DFT results

In4SiS4 (space group Cc), +2% strain applied along the [010] axis by r²SCAN => conduction-band effective mass 0.24 m_e
AlTi4N3 MAX phase, applied [1-100]–[11-20] shear of +3.6% by r²SCAN => strain energy per atom 6.968 meV atom⁻¹, tangential stress 5.573 GPa
Hg2Mg2Se3S (space group Pm) by GGA-PBEsol => conduction-band effective mass 0.09 m_e
chromium diboride (space group R-3m), (10-10) biaxial strain, ε = +1.2% by GGA-PBEsol => near-Fermi-level density of states (DOS, window half-width ≈ 0.2 eV) 0.417 states/eV per atom, strain energy per atom 4.845 meV atom⁻¹, avg. in-plane stress (+ = tension) 8.211 GPa